DFT results

clean (100) surface of MgO, F atom (bonded to 2 Mg of the surface) of reacted XeF2 (split into Xe (with no bond to the surface) and 2 × F (on Mg)), 0.71 nm⁻² coverage; r2SCAN ΔSCF on r2SCAN+rVV10 geometries (remark: not checked against measurements; other products may be lower); F 1s binding energy minus that of F bonded to Xe in gaseous XeF₂: -3.63 eV; ΔBE_initial(F 1s) vs. F bonded to Xe in XeF₂(g): -3.55 eV; F 1s core-level shift minus its initial-state part, relative to F bonded to Xe in gas-phase XeF₂: -0.08 eV